Simulation summary

trigonal MgHf2Ni4Al [P-3m1, no. 164]; r²SCAN+rVV10; calculated band gap: 0.0 eV
monoclinic Zr5C4N [C2/m, no. 12], neutral zirconium vacancy defect (VZr) (site 3 of 3), 30 atoms/cell; r²SCAN; mean outward shift of the defect site's first shell of neighbours: 0.143 Å; largest shift of a host atom: 0.153 Å
monoclinic molybdenum monoboride (MoB) [C2/c, no. 15], molybdenum-site cobalt (CoMo), substitution level 1/14; r²SCAN; substitution energy: 1.3 eV
Ta2Nb4CN5 [Pmm2], W substituting for Ta (next to 6 N), 1 in 8; r²SCAN; lattice constant a: 2.871 Å; lattice constant b: 2.963 Å; lattice constant c: 15.37 Å; mean distance from the doped site to its 6 nearest neighbours: 2.196 Å; change in volume per atom: -0.278 %